ordered MnAl1.5Ga1.5 [C222, no. 21], biaxially strained by +2.4% in the (001) plane by HSE06 => calculated bandgap 0.00 eV
Y3ScIn4O12 [Pm, no. 6] by HSE06 => calculated bandgap 4.31 eV
MnRh2Cd4 [P4/mmm, no. 123], keeping the MnRh2Ga4 lattice by HSE06 => calculated bandgap 0.00 eV
Fe2Pd4SeS3 [Cm, no. 8] by HSE06 (remark: doubtful: the run may have ended in a false, metastable or unconverged electronic or spin state) => calculated bandgap 0.00 eV